Task: estimate the LDA result for the orthorhombic InS (001) surface in #58 (7.9 Å film) (remark: doubtful: it includes the strain energy of another functional's geometry).
Answer: surface energy σ 0.53 J/m2

Task: estimate the PBE+D3(BJ) result for a neutral indium interstitial in ordered In0.25Ga0.75Se in #156 (under -1% of biaxial strain in the (0001) plane, 32-atom cell, from the pure elements).
Answer: E_f 1.98 eV

Task: estimate the PBE0@PBE result for a 2D sheet of berndtite (S2Sn) in #164 (3 layers).
Answer: E_vac − E_VBM 7.62 eV
Experimentally, S2Sn (P-3m1) has an ionisation energy of 6.44 eV (single crystal, 300 K, slight surface contamination, possible band bending, XPS).

Task: estimate the r²SCAN result for a manganese-for-vanadium substitution in Ge4TiV in #22 (1 in 6) (remark: doubtful).
Answer: substitution energy 0.81 eV

Q: What does r²SCAN give for the neutral zinc vacancy (site 1 of 4) in ordered Mg0.5Zn0.5O in #8 (32-atom cell)?
A: The calculated largest eigenvalue gap in the neighborhood of the Fermi level is 2.241 eV and the calculated energy separation between the highest filled and lowest empty states is 0.186 eV.
Experimentally, Mg0.5Zn0.5O (alloy) has a band gap of 4.5 eV (film, metastable solid solution).

Q: What does EAM (force field) give for the AgAl3 (100) surface in #12 (9.6 Å film)?
A: The surface energy σ is 0.96 J/m2.

Q: What does LDA give for the pyrite-type Se2Zn (110) surface (6.7 Å film) (remark: doubtful: it includes the strain energy of another functional's geometry)?
A: The surface energy σ is 0.59 J/m2.

Q: What does GGA-PBEsol give for a sulfur-for-phosphorus substitution in 2H-AlP (1 in 18)?
A: The a-axis lattice constant is 3.875 Å, the lattice constant c is 6.296 Å, the average distance from the dopant site to its 4 nearest neighbors is 2.427 Å and the ΔV/V (per-atom volumes) is -0.295 %.